Computed values

orthorhombic Cs2HgSn3S8 (P212121), geometry from r2SCAN plus rVV10 nonlocal correlation; G₀W₀@r²SCAN, plus r²SCAN's shift by spin-orbit coupling; calculated band gap: 3.08 eV; vs measured: band gap = 2.72 eV (orthorhombic)
ulexite (NaCaB5O6(OH)6·5H2O); PBE; bulk modulus: 31 GPa